First-principles data

Formula, Space group, Case, Functional, Theoretical band gap [eV]
Fe2CoMn3, #10, at 12 GPa, AM05, 0.0
Ti2Ta2Se7Te, #6, "(001) biaxial strain, ε = -1%", rMS-RPBEl, 0.0